First-principles data

formula	space group	case	theory	remark	result
hydroxylated monoclinic HfO2(-111) surface (2.3 terminal OH/nm², 2.3 bridging OH/nm²)	-	F atom (bonded to W; F-W 1.84 Å; one of 2 alike) of intact adsorbed WF6, adsorbate coverage of 0.76 per nm²	r2SCAN+rVV10	-	vertical position with respect to the top non-H surface atom prior to adsorption 2.1 Å
amorphous indium gallium zinc oxide with an atomic ratio of In:Ga:Zn = 1:1:4	-	O atom (bonded to 1 In, 1 Ga and 2 Zn; 3.01 Å from the defect) at an O vacancy (charge 0; the missing O was bonded to 1 In, 1 Ga and 1 Zn; nearest metals Ga at 1.4 Å, In at 1.8 Å, Zn at 2.5 Å, In at 3.5 Å and In at 3.5 Å)	r2SCAN	not checked against measurements; a learned potential made the glass; with the core hole its sign may differ	initial-state O 1s core-level binding energy shift relative to the O average in the defect-free film -0.17 eV; defect-induced initial-state shift in the O 1s binding energy of the same atom -0.01 eV
copper	Fm-3m, no. 225	substitutional Ti (Cu site) at the 1/2⟨110⟩ dislocation of 60° character, b = 1/2⟨110⟩, line direction ⟨110⟩, slip plane (111), defect spacing of 7.6 Å along the line	PBEsol	the same calculation in r2SCAN missed its lab check	binding energy to the dislocation (positive = attractive) 0.21 eV
silicon (100)-(2×1) surface with one NH2 group and one hydrogen atom per dimer and the groups lined up on one side of the row	-	band of the Si-N stretch of NH bonded to Hf and Si (one mode per cell) at the reacting site after the step N-H* + HfCl4 → N-HfCl3* + HCl, A_cell = 1.2 nm²	PBEsol	the product may have lower forms	harmonic frequency 816 cm-1
gas-phase dissociation Al(SiMe3)Cl → AlCl + SiMe3	-	-	B2GP-PLYP-D3(BJ)//ωB97X-D3(BJ)	not checked against measurements	BDE at 0 K 1.10 eV
amorphous InGaZnO4	-	O atom (bonded to 1 Ga and 3 Zn; 3.26 Å from the defect) at an O vacancy holding one H (charge -1; as H on metal; the missing O was bonded to 3 In and 1 Zn; nearest metals In at 2.1 Å, Zn at 2.3 Å, In at 2.5 Å, In at 2.8 Å and Ga at 3.0 Å)	r2SCAN	such values missed their lab check; a learned potential made the glass; it may ionize in a larger cell; metals trap two of the electrons, and in HSE06 such forms are almost never as stable as charge +1; includes a lasting rearrangement of the glass	¹⁷O quadrupolar coupling constant C_Q 3.14 MHz; quadrupolar asymmetry parameter ηQ 0.60
ZrO2 in the tetragonal P42/nmc structure with Zn replacing 3.12% of the cations, charge-balanced by vacancies on 1.56% of the O sites	-	epitaxial constraint: polar phase (111), biaxial strain +2%, orientation of lowest energy for this phase, 1 SQS, Zr31ZnO63	r2SCAN	not checked against measurements; the tetragonal cell is distorted, and is tetragonal only on average	orientationally averaged ε∞ 4.96
Ni(CH3N(CH2)CH2CH2N(CH3)CH3)Cl2 adsorbed on Ni/Si-terminated NiSi(111)	-	-	rev-vdW-DF2	this method missed its lab check; some starts fell apart, so it may be short-lived	formation energy referenced to solid Ni and gas-phase CH4, NH3, HCl and H2 1.80 eV